Calculated properties

## niobium diphosphide (NbP$_2$) (space group C2/m)
PBEsol results
E$_{form}$: -0.8 eV per atom

## Sc$_3$PS$_2$ (space group Immm)
BEEF-vdW results
remark: doubtful: it includes the strain energy of another functional's geometry
E$_{form}$: -1.8 eV per atom

## CrMoB$_3$ (space group C2/m), m/n superlattice, m = 2, n = 2
MACE-MPA-0 (machine-learned potential) results
E$_{form}$: -0.4 eV per atom

## Ag$_2$Pt (space group P$\bar{3}$m1)
PET-MAD-S 1.6 (machine-learned potential) results
E$_{form}$: 0.0 eV per atom

## ordered In$_{0.75}$Ga$_{0.25}$Te$_{0.5}$S$_{0.5}$ (space group Pm)
PBEsol results
E$_{form}$: -0.4 eV per atom

## Zr$_6$GeBi$_2$ (space group P$\bar{6}$)
GAM results
remark: doubtful: it relaxed to a cell whose proportions differ from the given one's by over 8%
E$_{form}$: -0.3 eV per atom

## LiPdAu (space group Imma), 1 + 1 superlattice
r²SCAN results
E$_{form}$: -0.3 eV per atom

## TiGeO4 (space group I41/amd)
TM results
remark: doubtful: it includes the strain energy of another functional's geometry
E$_{form}$: -2.3 eV per atom